Computed values

| compound | system | functional | remark | shortest edge of the pseudocubic cell [Å] | middle edge of the pseudocubic cell [Å] | longest edge of the pseudocubic cell [Å] |
|---|---|---|---|---|---|---|
| tetragonal (P42/nmc) Hf0.5Zr0.5O2 with Ba on 3.12% of the cation sites and compensating vacancies on 1.56% of the O sites | clamped to the polar phase's (111) plane at +3% biaxial strain, in its own lowest orientation, one quasi-random Zr16Hf15BaO63 cell | PBEsol | not checked against measurements; the tetragonal cell is distorted, and is tetragonal only on average | 5.147 | 5.173 | 5.204 |